PBEsol on HSE06 geometries run on wurtzite ZnO in P63mc, Cu on Zn's site next to Li on Zn's site, charge 0, spin 1, about Cs symmetry, nucleus: Zn with 4 O at 1.96 to 2.01 Å, 3.3 Å from the atom with the most spin, mean of 2 alike (remark: the isotropic part lacks core polarization) finished: isotropic ⁶⁷Zn hyperfine coupling a = -2.91 MHz, axial ⁶⁷Zn hyperfine coupling b (A∥ = a + 2b) = -0.44 MHz